DFT (r2SCAN) predicts that cubic BaOsO3 has a modulus of elasticity in shear of 99.6 GPa, a tensile modulus of 256 GPa, a Poisson's ratio of 0.28, a D_calc of 9.55 g/cm³, a K of 196 GPa and a universal anisotropy index A^U of 0.23.

DFT (r2SCAN) gives LaPt3Ge (P4mm, No. 99) a modulus of elasticity in shear of 54.5 GPa, a tensile modulus of 145 GPa, a Poisson's ratio of 0.33, a D_calc of 13.7 g/cm³, a K of 141 GPa and a universal anisotropy index A^U of 0.04.

r2SCAN+rVV10 gives C22H18Ag4N4O8 (P-1, No. 2) a modulus of elasticity in shear of 11.2 GPa, a tensile modulus of 30.4 GPa, a Poisson's ratio of 0.36, a D_calc of 2.78 g/cm³, a K of 28.1 GPa and a universal anisotropy index A^U of 3.4.

DFT (r2SCAN) predicts that Ba3TeO6 (barium orthotellurate) (P21/c, No. 14) has a modulus of elasticity in shear of 31.2 GPa, a tensile modulus of 84.8 GPa, a Poisson's ratio of 0.36, a D_calc of 6.17 g/cm³, a K of 99.2 GPa and a universal anisotropy index A^U of 2.1.

DFT (r2SCAN) predicts that BaCaTi2O6 (Amm2, No. 38) has a modulus of elasticity in shear of 59.1 GPa, a tensile modulus of 148 GPa, a Poisson's ratio of 0.26, a D_calc of 4.82 g/cm³, a K of 73.3 GPa and a universal anisotropy index A^U of 4.0.

DFT (r2SCAN) gives LaSiP3 (P21/c, No. 14) a modulus of elasticity in shear of 37.1 GPa, a tensile modulus of 92.9 GPa, a Poisson's ratio of 0.25, a D_calc of 3.90 g/cm³, a K of 62.4 GPa and a universal anisotropy index A^U of 0.22.

DFT (r2SCAN) gives NbCrP (P-62m, No. 189) a modulus of elasticity in shear of 120 GPa, a tensile modulus of 298 GPa, a Poisson's ratio of 0.24, a D_calc of 7.12 g/cm³, a K of 193 GPa and a universal anisotropy index A^U of 0.27.

r2SCAN+U gives CuNiGe2O6 (C2/c) a modulus of elasticity in shear of 39.3 GPa, a tensile modulus of 106 GPa, a Poisson's ratio of 0.36, a D_calc of 5.53 g/cm³, a K of 112 GPa and a universal anisotropy index A^U of 6.9.

DFT (r2SCAN) gives La3Mg3IrPt2 (P-62m) a modulus of elasticity in shear of 25.5 GPa, a tensile modulus of 68.9 GPa, a Poisson's ratio of 0.35, a D_calc of 8.50 g/cm³, a K of 76.4 GPa and a universal anisotropy index A^U of 0.40.

DFT (r2SCAN) gives Ba3CaAl8 (R3m, No. 160) a modulus of elasticity in shear of 33.2 GPa, a tensile modulus of 80.6 GPa, a Poisson's ratio of 0.21, a D_calc of 3.76 g/cm³, a K of 46.8 GPa and a universal anisotropy index A^U of 0.03.

DFT (r2SCAN) predicts that Lu2Mo2C3 (C2/m, No. 12) has a modulus of elasticity in shear of 94.9 GPa, a tensile modulus of 241 GPa, a Poisson's ratio of 0.27, a D_calc of 9.78 g/cm³, a K of 172 GPa and a universal anisotropy index A^U of 0.21.

r2SCAN+U gives FeAl2SnO6 (P1, No. 1) a modulus of elasticity in shear of 94.8 GPa, a tensile modulus of 246 GPa, a Poisson's ratio of 0.30, a D_calc of 5.45 g/cm³, a K of 198 GPa and a universal anisotropy index A^U of 0.60.

r2SCAN+rVV10 predicts that MgMn3Se4 (Pmn21) has a modulus of elasticity in shear of 14.1 GPa, a tensile modulus of 39.0 GPa, a Poisson's ratio of 0.38, a D_calc of 4.18 g/cm³, a K of 53.6 GPa and a universal anisotropy index A^U of 0.09.

DFT (r2SCAN) predicts that Ca2OTe (P4/nmm, No. 129) has a modulus of elasticity in shear of 20.1 GPa, a tensile modulus of 53.9 GPa, a Poisson's ratio of 0.34, a D_calc of 4.05 g/cm³, a K of 55.8 GPa and a universal anisotropy index A^U of 14.

r2SCAN+rVV10 gives C10H14B2Cl4MnN2O4 (P-1) a modulus of elasticity in shear of 9.0 GPa, a tensile modulus of 23.8 GPa, a Poisson's ratio of 0.33, a D_calc of 1.88 g/cm³, a K of 18.5 GPa and a universal anisotropy index A^U of 7.9.

DFT (r2SCAN) predicts that PdAuAl (P-62m) has a modulus of elasticity in shear of 44.7 GPa, a tensile modulus of 122 GPa, a Poisson's ratio of 0.37, a D_calc of 11.9 g/cm³, a K of 151 GPa and a universal anisotropy index A^U of 3.8.

r2SCAN+rVV10 predicts that PbC2O4 (lead(II) oxalate) (P-1, No. 2) has a modulus of elasticity in shear of 15.0 GPa, a tensile modulus of 38.9 GPa, a Poisson's ratio of 0.30, a D_calc of 5.47 g/cm³, a K of 26.3 GPa and a universal anisotropy index A^U of 7.1.

r2SCAN+U gives Cu2NiO2 (C2/c, No. 15) a modulus of elasticity in shear of 23.2 GPa, a tensile modulus of 63.7 GPa, a Poisson's ratio of 0.37, a D_calc of 5.77 g/cm³, a K of 58.7 GPa and a universal anisotropy index A^U of 3.9.

r2SCAN+rVV10 predicts that Ba3Zn2P4 (C2/m) has a modulus of elasticity in shear of 32.5 GPa, a tensile modulus of 80.6 GPa, a Poisson's ratio of 0.24, a D_calc of 4.82 g/cm³, a K of 51.7 GPa and a universal anisotropy index A^U of 0.36.

DFT (r2SCAN) predicts that LaZrP2 (R-3m, No. 166) has a modulus of elasticity in shear of 64.3 GPa, a tensile modulus of 160 GPa, a Poisson's ratio of 0.25, a D_calc of 5.39 g/cm³, a K of 105 GPa and a universal anisotropy index A^U of 0.95.

DFT (r2SCAN) gives Cu3TaTeS3 (R3m) a modulus of elasticity in shear of 27.2 GPa, a tensile modulus of 67.1 GPa, a Poisson's ratio of 0.23, a D_calc of 5.61 g/cm³, a K of 41.9 GPa and a universal anisotropy index A^U of 0.28.

r2SCAN+rVV10 gives Bi2Sb3 (Cm, No. 8) a modulus of elasticity in shear of 22.4 GPa, a tensile modulus of 56.1 GPa, a Poisson's ratio of 0.25, a D_calc of 7.95 g/cm³, a K of 34.0 GPa and a universal anisotropy index A^U of 2.6.

r2SCAN+U gives LiNiAsO4 (Pnma) a modulus of elasticity in shear of 60.7 GPa, a tensile modulus of 152 GPa, a Poisson's ratio of 0.25, a D_calc of 4.59 g/cm³, a K of 101 GPa and a universal anisotropy index A^U of 0.12.

DFT (r2SCAN) gives Sr4PtCu3 (Pmm2, No. 25) a modulus of elasticity in shear of 19.0 GPa, a tensile modulus of 48.0 GPa, a Poisson's ratio of 0.27, a D_calc of 5.52 g/cm³, a K of 33.5 GPa and a universal anisotropy index A^U of 0.33.

DFT (r2SCAN) predicts that Pd3AuSn2 (P-3m1, No. 164) has a modulus of elasticity in shear of 20.9 GPa, a tensile modulus of 59.6 GPa, a Poisson's ratio of 0.43, a D_calc of 12 g/cm³, a K of 137 GPa and a universal anisotropy index A^U of 2.0.

DFT (r2SCAN) gives HfAu9 (C2/m, No. 12) a modulus of elasticity in shear of 29.2 GPa, a tensile modulus of 82.4 GPa, a Poisson's ratio of 0.41, a D_calc of 18.3 g/cm³, a K of 155 GPa and a universal anisotropy index A^U of 0.85.

DFT (r2SCAN) predicts that Zr2CrSi2 (C2/m, No. 12) has a modulus of elasticity in shear of 92.7 GPa, a tensile modulus of 227 GPa, a Poisson's ratio of 0.23, a D_calc of 5.66 g/cm³, a K of 138 GPa and a universal anisotropy index A^U of 0.23.

r2SCAN+rVV10 gives CaSO4·2H2O (C2/c, No. 15) a modulus of elasticity in shear of 19.1 GPa, a tensile modulus of 51.0 GPa, a Poisson's ratio of 0.33, a D_calc of 2.39 g/cm³, a K of 49.7 GPa and a universal anisotropy index A^U of 1.4. Measurements on it find a shear modulus of 15.7 GPa (gypsum, single crystal, 298 K), a Poisson's ratio of 0.285 (gypsum), a density of 2.317 g/cm³ (gypsum, 298 K) and a bulk modulus of 42 GPa (gypsum, equation of state).

DFT (r2SCAN) gives Y2CoGa4Ge2 (I4/mmm) a modulus of elasticity in shear of 58.4 GPa, a tensile modulus of 145 GPa, a Poisson's ratio of 0.24, a D_calc of 6.62 g/cm³, a K of 92.4 GPa and a universal anisotropy index A^U of 0.09.

DFT (r2SCAN) gives AgAu6Bi (P4/mmm, No. 123) a modulus of elasticity in shear of 10.4 GPa, a tensile modulus of 30.4 GPa, a Poisson's ratio of 0.46, a D_calc of 16.4 g/cm³, a K of 121 GPa and a universal anisotropy index A^U of 1.2.

DFT (r2SCAN) gives SrPt2Ga (R-3m) a modulus of elasticity in shear of 52.7 GPa, a tensile modulus of 138 GPa, a Poisson's ratio of 0.31, a D_calc of 11.9 g/cm³, a K of 121 GPa and a universal anisotropy index A^U of 0.23.

r2SCAN+rVV10 gives Ba2IrSbN (P4/mmm, No. 123) a modulus of elasticity in shear of 35.7 GPa, a tensile modulus of 91.0 GPa, a Poisson's ratio of 0.27, a D_calc of 7.34 g/cm³, a K of 58.4 GPa and a universal anisotropy index A^U of 3.0.